First-principles data

According to our DFT code (LDA), a dilute solid solution of tin in copper held at 400 °C and −1.5 GPa (remark: positive pressure is hydrostatic tension) has a solute-vacancy binding energy of 0.465 eV, a solute's relaxation volume of 10.2 Å³, an attempt frequency of 3.41 THz and a log10 of the solute's D in cm²/s of -15.97.
According to our DFT code (LDA), a dilute solid solution of thallium in silver held at 550 °C and +0.4 GPa (remark: positive pressure is hydrostatic tension) has a solute-vacancy binding energy of 0.200 eV, an exchange barrier of 0.395 eV and a log10 of the solute's D in cm²/s of -12.48.
According to VASP (PBE), a dilute solid solution of lead in silver held at 620 °C and −1.5 GPa (remark: positive pressure is hydrostatic tension) has a solute-vacancy binding energy of 0.321 eV, an exchange barrier of 0.308 eV, an attempt frequency of 1.41 THz and a log10 of the solute's D in cm²/s of -9.517.
According to DFT (PBEsol), dilute Sb in Cu (300 °C) has a solute-vacancy binding energy of 0.471 eV and an exchange barrier of 0.455 eV.